DFT results

| formula | space group | functional | calculated direct gap Eg,dir [eV] | measured |
|---|---|---|---|---|
| beta-gallium(III) selenide | No. 9 | HSE06@PBE | 1.950 | band gap 1.98 eV (β, 300 K, electrical) |